Computed values

DFT-PBEsol run on Sc2YAl2N5 (R3m) finished: energy of formation = -1.59 eV per atom
SOGGA run on ScInAl₂N₄ (R3̄m) finished: energy of formation = -1.07 eV per atom
r2SCAN+D3(BJ)-ATM+SOC run on CaCd₂Zn₂Te₅ (Imm2) (remark: doubtful: it includes the strain energy of another functional's geometry) finished: energy of formation = -0.71 eV per atom
BEEF-vdW run on Mg₄AuAl (I422) finished: energy of formation = -0.21 eV per atom
r2SCAN+D3(BJ) run on defect chalcopyrite zinc indium selenide finished: energy of formation = -0.74 eV per atom
PET-OMat-S (machine-learned potential) run on ZrAuZn (P6₃/mmc) finished: energy of formation = -0.52 eV per atom
SG4 run on Ta₃Mo₃Pt₂ (R32) finished: energy of formation = -0.32 eV per atom
r2SCAN-L run on AsTe (I4/mmm) finished: energy of formation = 0.13 eV per atom